Simulation summary

Within r2SCAN+rVV10, one N2 molecule in a-SiOₓ (x = 1.75, Si$_{40}$O$_{70}$ model) (at one cell's bottleneck, in a ring of 7 Si and 7 O atoms, centred 1.96 Å from the nearest atom of the undisturbed glass, closest contact N to O 2.54 Å, at the transition state) (remark: the glass is a bond-switching model) is found to have a Bader charge of the molecule of -0.02 e, a bond length in the molecule of 1.113 Å, a largest displacement of an atom of the glass of 0.62 Å and a strain energy of the glass of 0.57 eV.
Within r2SCAN+rVV10, one H2 molecule in amorphous phase of As$_2$Se$_3$ (at the top of the barrier in one periodic cell's bottleneck, closest contact 2.63 Å between H of the gas and Se of the glass, opening centred 1.52 Å from the nearest atom of the undisturbed structure) (remark: a learned potential made the glass) is found to have a Bader charge of the molecule of -0.04 e, a bond length in the molecule of 0.751 Å, a largest displacement of an atom of the glass of 1.53 Å and a strain energy of the glass of 0.26 eV.